First-principles data

compound & space group & case & functional & remark & result \\
\hline
CrSb3S8 & R-3m & sheet, 1 layer & MS0 & - & total magnetic moment per atom 0.16 μB/atom \\
WO2 & Fm-3m & (110) surface, 8.6 Å film & hybrid DFT (HSE06) & - & computed VBM–CBM gap 0.00 eV \\
Cu3Ni2Pt(0001) slab & R-3m & thickness t = 6.3 Å & DFT (r2SCAN) & doubtful & spin polarization ratio near the Fermi energy -48.92 % \\
NbCoNiAl & F-43m & (110) surface, 10.4 Å film & DFT (r2SCAN) & doubtful & surface formation energy 2.17 J/m2 \\